r2SCAN predicts that Nb2Co21B6 [Fm-3m] has a max. atomic moment of 2.10 Bohr magnetons, a saturation magnetic polarisation J_s of 1.02 T, an unsigned degree of spin polarisation at E_F of 39 % and a min(E_non-FM) − E_FM of 18 meV per magnetic atom.